crystal; system; method; remark; result
single Cu adatom on the Ru(0001) surface; -; r2SCAN+rVV10; -; "d(ad–Ru), shortest, most stable site 2.50 Å; adatom height at the lowest-energy site, relative to the outermost atom of the clean surface 1.92 Å; Bader charge at the lowest-energy site 0.07 e; absolute Hirshfeld spin moment of the adatom at its most stable site 0.00 Bohr magnetons"
amorphous SiO2 after drying, with exposed, strained Si and a free OH coverage of 1.4 per nm²; "MoO2Cl2 adsorbed on a full inhibitor layer of butanethiol (bound by BuSH → C4H9S* + H*; 0.7 per nm²), 1.45 nm² supercell, gas pressure 10 Pa"; transition-state theory on optB88-vdW//r2SCAN+rVV10; "not checked against measurements; one patch of a glass that a learned potential made; the slab has a lower form; with estimated vibrations"; lg θ_eq for molecular adsorption at 400 °C, with no reactions considered -7.8
H_i in low-density a-InGaZnO4 (ρ = 4.75 g/cm³); model 4 (168 atoms/cell); DFT-HSE06; "a learned potential made the glass; the activation energy is too high, to judge by measurements"; percolation barrier for migration, referenced to the deepest site, charge +1 1.55 eV
freestanding (001)-oriented monoclinic HfO2 (P21/c) thin film with a thickness of 6 cation layers; adsorbate density 1 HF/26 Å² on each face; r2SCAN+rVV10; not checked against measurements; "expansion (+) or contraction (−) of the 1–2 cation layer spacing relative to bulk (numbering starts at the outermost layer, both faces averaged) 0.9 %; expansion (+) or contraction (−) of the 2–3 cation layer spacing relative to bulk (numbering starts at the outermost layer, both faces averaged) 0.5 %; expansion (+) or contraction (−) of the 3–4 cation layer spacing relative to bulk (numbering starts at the outermost layer, both faces averaged) 0.6 %"
the reaction MoF3* → MoF2* + F* on Mo(111); -; rev-vdW-DF2; -; "length of the breaking Mo-F bond in the transition state 3.01 Å; TS imaginary mode frequency with a frozen slab (absolute value) 54 cm⁻¹; q_ads(TS), net Bader charge -1.42 e; change in forward activation energy on including zero-point energy -0.01 eV"